A neutral magnesium-site vacancy in rhombohedral MgSiO3 (magnesium metasilicate) (R32, no. 155) (vs. pure elements, 40 atoms/cell) was studied in AM05 (remark: doubtful: it includes the strain energy of another functional's geometry), where its formation energy equals 7.91 eV.